Calculated properties

| compound | system | theory | remark | energy of mixing from Ga2SeS and Ga2SeTe as such sheets [meV/atom] |
|---|---|---|---|---|
| Ga6Se3TeS2 | 2D sheet | r²SCAN | doubtful: the cell and its end members may not have kept one structure | -10.10 |